DFT results

- wurtzite ZnO (P63mc), interstitial N, charge +1, spin 1, about Cs symmetry, nucleus: Zn with 3 O at 1.92 to 1.93 Å and 1 N at 2.07 Å, 2.07 Å from the atom with the most spin, mean of 2 alike: PBEsol on HSE06 geometries (remark: the isotropic part lacks core polarization) a_iso(⁶⁷Zn) 6.04 MHz, Zn-67 anisotropic HFCC A_dip (A∥ = A_iso + 2A_dip) 4.11 MHz
- InGaZnO4 (P2/m), Se substitutional on O (Se_{O}), Ga and Zn ordered in rows, charge +1, spin 1/2, on the O site with 2 Ga and 2 Zn at a mean 2.03 Å, about Cs symmetry, nucleus: Zn with 4 O at 1.90 to 2.03 Å and 1 Se at 2.51 Å, 2.51 Å from the atom with the most spin: r2SCAN on HSE06 geometries (remark: this charge is never the stable one; the isotropic part lacks core polarization) a_iso(⁶⁷Zn) -23.1 MHz, Zn-67 anisotropic HFCC A_dip (A∥ = A_iso + 2A_dip) 6.17 MHz